Cs2Ca2PAs [#51] / DFT-HSE06 / atomic volume: 36.2 Å³/atom
MgSnBi2 [Pmmn] / DFT-r2SCAN / E_f: 0.01 eV per atom
SrCaPt6Al4 [P6/mmm], on the lattice of SrCaPt6Ga4 / r2SCAN-L (remark: doubtful) / N(E) within ~0.4 eV of E_F: 0.270 states/eV per atom
scandium carbide ScC2 [#15] / DFT-HSE06 / atomic volume: 11.5 Å³/atom
zirconium bismuth phosphide Zr3Bi2P [#63] / HSEsol / calculated bandgap: 0.00 eV
YCu4Al2 intermetallic [#139] / GAM / E_f: -0.23 eV per atom
Ba2Ag4In3Ga intermetallic [#115] / PET-OMat-S (machine-learned potential) (remark: doubtful: it relaxed to a cell whose proportions differ from the given one's by over 8%) / atomic volume: 27.3 Å³/atom
UCoGa5 intermetallic [#123] / r2SCAN+rVV10 / calculated bandgap: 0.00 eV [observed: band gap 0 eV (a metal, no gap)]
BaLa2SnO6 [R-3] / WC / atomic volume: 17.0 Å³/atom
Hf3Pt2PdAl3 intermetallic [#189] / DFT-PBEsol / E_f: -0.94 eV per atom
rubidium beryllium arsenide RbBeAs [#194] / DFT-HSE06 / elastic stiffness coefficient c33: 73.29 GPa / elastic stiffness coefficient c44: 18.57 GPa / Poisson's ratio (Hill): 0.198 / longitudinal wave velocity of the polycrystalline aggregate: 4.625 km s⁻¹ / S-wave velocity of the polycrystalline material: 2.837 km s⁻¹ / Debye temperature derived from elastic moduli: 321.5 K
Zr5SSe9 [#156] / HSE06+D3 / a-axis lattice constant: 3.763 Å / lattice parameter c: 31.41 Å / ρ_calc: 5.170 g cm⁻³ / avg. NN distance r_NN: 2.666 Å / min. Se–1NN distance: 2.680 Å / maximum distance from Se to its first-shell neighbors: 2.695 Å
tetragonal SrTiO3 [#140], -0.75% (110) biaxial strain / rigid-ion Morse (force field) (remark: doubtful) / strain energy per atom: 1.121 meV per atom / avg. in-plane stress (+ = tension): -2.000 GPa
Co6NiTa2Ti2 [P3m1] / DFT-PBEsol / N(E) within ~0.4 eV of E_F: 0.918 states/eV per atom
WCu3 intermetallic [#71] / PET-OMat-S (machine-learned potential) / isotropic shear modulus μ (Hill approximation): 50.61 GPa / Hill Young's modulus E_H: 139.4 GPa / Poisson's ratio (Hill): 0.378 / longitudinal wave velocity of the polycrystalline aggregate: 4.617 km s⁻¹ / S-wave velocity of the polycrystalline material: 2.046 km s⁻¹ / Debye temperature derived from elastic moduli: 293.4 K
calcium indium oxide Ca7In3O2 [#65], at 1.5 GPa / DFT-PBEsol / atomic volume: 22.4 Å³/atom